{"compound": "Br6CaPa", "space_group": "C2/m", "method": "r2SCAN+rVV10 shifted to the HSE06 gap", "index of refraction along b at a wavelength of 589 nm": 1.80, "refractive index at 589 nm at 12° to the c axis": 1.83, "n(589 nm) at 30° from the a axis": 1.84}
{"compound": "C10H9Br4N3Pt", "space_group": "P21/m", "method": "r2SCAN+rVV10", "[101]-direction electron mass [mₑ]": 0.17, "m_e* along b [mₑ]": 13, "effective electron mass at 10° to the [10−1] direction [mₑ]": 19}
{"compound": "ZnReF6", "space_group": "R-3", "method": "r²SCAN", "hole effective mass along [001] [mₑ]": 19}
{"compound": "Br3CaCs2I", "space_group": "Immm", "method": "r2SCAN+rVV10", "electron m* (∥ a) [mₑ]": 0.40, "m_e* along b [mₑ]": 0.41, "electron effective mass along c [mₑ]": 0.43}
{"compound": "Sc6GaAs2Se3", "space_group": "C2/m", "method": "r²SCAN", "Sc–Ga nearest-neighbor distance [angstrom]": 2.68, "Sc–As nearest-neighbor distance [angstrom]": 2.69, "Sc–Se nearest-neighbor distance [angstrom]": 2.77}
{"compound": "La2PuS6Tl3", "space_group": "C2/m", "method": "HSE06", "calculated lowest direct bandgap [eV]": 2.65}
{"compound": "RbEuI3", "space_group": "Cmcm", "method": "r2SCAN+rVV10 shifted to the HSE06 gap", "photon energy at which the direct absorption coefficient reaches 1 μm⁻¹ [eV]": 3.21, "calculated absorption onset relative to the band gap [eV]": 0.07, "photon energy at which the direct absorption coefficient reaches 10 μm⁻¹ [eV]": 4.07, "direct-transition absorption coefficient α(589 nm) [per μm]": 0.00, "ideal solar cell efficiency for a 0.5 μm thick absorber with direct absorption only [%]": 2.7}
{"compound": "Ba2ZnCl6", "space_group": "P21/c", "method": "r2SCAN+rVV10 shifted to the HSE06 gap", "n(589 nm) at 14° from the a axis": 1.80, "index of refraction along b at a wavelength of 589 nm": 1.81, "refractive index at 589 nm at 47° to the c axis": 1.82}
{"compound": "ZrV", "space_group": "P4/nmm", "method": "r²SCAN", "plasma energy ħω_p [eV]": 3.30, "RMS Fermi velocity [×10⁵ m/s]": 2.91, "product of resistivity and mean free path [×10⁻¹⁶ Ω m²]": 15.0, "ħω_p,min [eV]": 3.06, "highest plasma frequency ω_p in any direction [eV]": 3.72, "ρλ along the most favorable axis [×10⁻¹⁶ Ω m²]": 11.9}
{"compound": "Cm2GeMoO8", "space_group": "I-4", "method": "HSE06", "calculated lowest direct bandgap [eV]": 3.78, "bandgap calculated with spin–orbit coupling (SOC) [eV]": 3.13}
{"compound": "Cl8PbPuTl2", "space_group": "P2/m", "method": "r2SCAN+rVV10", "average volume per atom [Å³ per atom]": 31.0}
{"compound": "CsLiO3Th", "space_group": "Cmcm", "method": "r²SCAN", "electron density-of-states effective mass [mₑ]": 3.3, "effective density of states in the conduction band at 300 K [per cm³]": 1.5e+20, "energy separation between the two lowest conduction bands [eV]": 0.38, "m_h [mₑ]": 1.3, "valence-band density-of-states effective mass [mₑ]": 3.7, "effective DOS N_v (T = 300 K) [per cm³]": 1.8e+20}
{"compound": "LiN2NaTi", "space_group": "C2/m", "method": "r²SCAN", "r²SCAN bandgap excluding SOC [eV]": 2.28}
{"compound": "MgNiZn2", "space_group": "I4/mmm", "method": "r²SCAN", "average Bader volume of Mg [Å³]": 5.3, "average Bader volume of Ni [Å³]": 17.0, "average Bader volume of Zn [Å³]": 16.0}
{"compound": "CaCu4Sn2", "space_group": "I4/mcm", "method": "r²SCAN", "average Bader charge of Ca [e]": 1.40, "average Bader charge of Cu [e]": -0.27, "average Bader charge of Sn [e]": -0.17}
{"compound": "CsO8PSb2", "space_group": "C2/m", "method": "r²SCAN", "electron band mass [mₑ]": 0.45}
{"compound": "Nb2Se3", "space_group": "P21/m", "method": "r²SCAN", "11 component of the elastic stiffness tensor in Voigt notation [GPa]": 109, "12 component of the elastic stiffness tensor in Voigt notation [GPa]": 33.9, "13 component of the elastic stiffness tensor in Voigt notation [GPa]": 47.6, "22 component of the elastic stiffness tensor in Voigt notation [GPa]": 152, "23 component of the elastic stiffness tensor in Voigt notation [GPa]": 49.3, "33 component of the elastic stiffness tensor in Voigt notation [GPa]": 142}
{"compound": "Fe5Rh6Zn", "space_group": "Immm", "method": "r²SCAN", "Fermi-level density of states [per eV per atom]": 0.54}
{"compound": "Sc5Sn3", "space_group": "P63/mcm", "method": "r²SCAN", "⟨ε_2^inter⟩ (800–2500 nm)": 23}
{"compound": "AsCoNi", "space_group": "P4/nmm", "method": "r²SCAN", "per-atom electron population of the occupied As(4p) states": 3.8, "band center ε_4p − E_F of occupied As states [eV]": -5.27}
{"compound": "IrS6Ta2", "space_group": "C2/m", "method": "r2SCAN+rVV10", "per-atom electron population of the occupied Ir(5d) states": 7.5, "band center ε_5d − E_F of occupied Ir states [eV]": -4.62, "per-atom electron population of the occupied Ta(5d) states": 3.7, "per-atom electron population of the occupied S(3p) states": 4.4, "band center ε_3p − E_F of occupied S states [eV]": -4.50}
{"compound": "KOs2O8", "space_group": "P-1", "method": "r2SCAN+rVV10", "worst-axis resistivity scaling figure of merit ρ_0 × λ [×10⁻¹⁶ Ω m²]": 181, "spin polarization of the current [%]": 100}
{"compound": "BaI6K5", "space_group": "C2/m", "method": "r2SCAN+rVV10", "average Bader charge of K [e]": 0.81, "average Bader charge of Ba [e]": 1.31, "average Bader charge of I [e]": -0.89}
{"compound": "Co10LaY", "space_group": "Pmmm", "method": "r²SCAN", "average volume per atom [Å³ per atom]": 14.3}
{"compound": "BaFeLa2S5", "space_group": "I4/mcm", "method": "r²SCAN", "K/G": 1.74, "longitudinal wave velocity [km s⁻¹]": 4.77, "transverse elastic wave velocity v_t [km s⁻¹]": 2.72, "average sound velocity [km s⁻¹]": 3.02, "Debye temperature T_D [K]": 312, "lower limit of lattice thermal conductivity [W/(m K)]": 0.68}
{"compound": "Cu4PdY5", "space_group": "P4/mmm", "method": "r²SCAN", "Y 4d PDOS at E_F (states/eV/Y atom)": 0.76, "Pd 4d PDOS at E_F (states/eV/Pd atom)": 0.20, "Cu 3d PDOS at E_F (states/eV/Cu atom)": 0.10}
{"compound": "EuO4Ru", "space_group": "Pbcn", "method": "r²SCAN", "Ru–O nearest-neighbor distance [angstrom]": 1.88, "Eu–O nearest-neighbor distance [angstrom]": 2.33}
{"compound": "InS3Sn", "space_group": "P-31m", "method": "r2SCAN+rVV10 shifted to the HSE06 gap", "ordinary index n_o at 589 nm (E ⊥ c)": 3.45, "RI at 589 nm (along c)": 3.02}
{"compound": "Ag2GeIn2O6", "space_group": "C2/m", "method": "r²SCAN", "K/G": 2.96, "longitudinal wave velocity [km s⁻¹]": 4.56, "transverse elastic wave velocity v_t [km s⁻¹]": 2.20, "average sound velocity [km s⁻¹]": 2.47, "Debye temperature T_D [K]": 301, "lower limit of lattice thermal conductivity [W/(m K)]": 0.84}
{"compound": "Sb2SeSnY4", "space_group": "P2/m", "method": "r2SCAN+rVV10", "plasma energy ħω_p [eV]": 2.07, "RMS Fermi velocity [×10⁵ m/s]": 5.71, "product of resistivity and mean free path [×10⁻¹⁶ Ω m²]": 69.7, "ħω_p,min [eV]": 1.82, "highest plasma frequency ω_p in any direction [eV]": 2.33, "ρλ along the most favorable axis [×10⁻¹⁶ Ω m²]": 60.9}
{"compound": "AlF5Na", "space_group": "C2/c", "method": "r2SCAN shifted to the HSE06 gap", "static index of refraction (electronic only)": 2.29, "high-frequency dielectric constant": 5.24, "long-wavelength birefringence": 1.310, "birefringence at a wavelength of 589 nm": 1.128, "photon energy at which the direct absorption coefficient reaches 1 μm⁻¹ [eV]": 0.85, "calculated absorption onset relative to the band gap [eV]": 0.14}
{"compound": "Ga2La5Te", "space_group": "I4/mcm", "method": "r²SCAN", "ΔH_f [eV per atom]": -0.81}